Calculated properties

When TlIn2WF8 [C2/m] is calculated with r2SCAN+U, the splitting between the top valence band and the next same-spin band is 0.82 eV.
When Li2ScPuTe4 [P2/m, No. 10] is calculated with r2SCAN+rVV10, the splitting between the top valence band and the next same-spin band is 0.22 eV.
We ran r2SCAN+rVV10 on Tl2OsCl6 [C2/m] and found that its splitting between the top valence band and the next same-spin band is 0.36 eV.
When Li4BiCuO6 [C2, No. 5] is calculated with r²SCAN, the splitting between the top valence band and the next same-spin band is 0.00 eV.
When RbCeNiSe3 [Cmcm, No. 63] is calculated with r2SCAN+rVV10, the splitting between the top valence band and the next same-spin band is 0.00 eV.
When NpI2Cl3 [Imm2] is calculated with r2SCAN+rVV10, the splitting between the top valence band and the next same-spin band is 0.27 eV.
When CsHgCrBr6 [P312, No. 149] is calculated with r2SCAN+U+rVV10, the splitting between the top valence band and the next same-spin band is 0.00 eV.
When KFeO2 [Pbca] is calculated with r2SCAN+U, the splitting between the top valence band and the next same-spin band is 0.00 eV.